* MnPb2 (space group I4/mcm): HSE06 (remark: not the ground state) E_form 0.06 eV atom⁻¹
* SrNbO3 (space group I4/mcm): LDA (remark: doubtful: it includes the strain energy of another functional's geometry) E_form -3.25 eV atom⁻¹
* CaNi2Ga (space group P63/mmc): HSE06 E_form -0.38 eV atom⁻¹
* Sr4RuN4 (space group C2/c): HSE06 E_form -0.39 eV atom⁻¹
* YAgSi (space group P-6m2): HSE06 (remark: doubtful: it includes the strain energy of another functional's geometry) E_form -0.54 eV atom⁻¹
* Ca2Au3Ga (space group Cm): HSE06 E_form -0.69 eV atom⁻¹
* Cu3AlS4 (space group I-42m): HSE06 E_form -0.52 eV atom⁻¹
* LiBiS (space group P2_1/m): optB88-vdW E_form -0.84 eV atom⁻¹